First-principles data

PBEsol ΔSCF on r2SCAN+rVV10 geometries run on hydroxylated monoclinic HfO2(-111), with 2.3 terminal OH and 2.3 bridging OH per nm², surface Hf atom (bonded to 6 O, and to N of the adsorbate; 1.8 Å below the adsorbate-free surface's top heavy atom; one of 2 alike) beside the adsorbed product of the step O-H* + Ga(NMe2)3 → O-Ga(NMe2)2* + HNMe2, coverage 0.76 per nm² (remark: its lab check passed, but had no case like this; its calibration, in a metal, may not carry over; the product may have lower forms; less sure for a transition metal in a compound) finished: core-level Hf 4f7/2 binding energy (from the vacuum level of the adsorbate-free surface, calibrated to one measured line) = 21.05 eV